{"compound": "monoclinic PdPtS2(100) slab", "space_group": "P2/m, No. 10", "system": "21.4 Å film", "method": "PBE", "avg. NN distance rNN [angstrom]": 2.318, "slab thickness d between the centres of the outermost atoms [angstrom]": 19.73, "shortest interatomic distance [angstrom]": 2.266}
{"compound": "Sc2BC2", "system": "film with its surfaces parallel to the (110) planes, about 9 Å thick, with Be for the outermost Sc", "method": "vdW-DF-C09", "density of states N(E) averaged over approximately EF ± 0.2 eV [states/eV per atom]": 0.434}
{"compound": "Janus PtSSe", "system": "2D form, 1 layer", "method": "r2SCAN", "remark": "doubtful: it includes the strain energy of another functional's geometry", "heat of formation [eV atom⁻¹]": -0.4}
{"compound": "cubic BaZrO3", "space_group": "Pm-3m", "system": "neutral Ba vacancy, 40-atom cell, from the pure elements", "method": "PBE", "remark": "doubtful: it includes the strain energy of another functional's geometry", "formation enthalpy [eV]": 8.1}